Calculated properties

We ran transition-state theory on rev-vdW-DF2//r²SCAN+rVV10 on tricarbonyl(1,3-cyclohexadiene)ruthenium adsorbed on a full inhibitor layer of trimethoxy(propyl)silane (bound by Si(nPr)(OMe)3 + H* → SiC5H13O2* + CH4O; 2.8 per nm²) on a-SiO2 with an OH site density of 4.1 sites/nm² (1.45 nm² slab cell, gas phase at 10 Pa) (remark: not checked against measurements; one patch of a glass that a learned potential made; the slab has a lower form; with estimated vibrations) and found that its base-10 logarithm of the equilibrium fractional coverage of the intact adsorbate at 250 °C, without reactions is -9.9.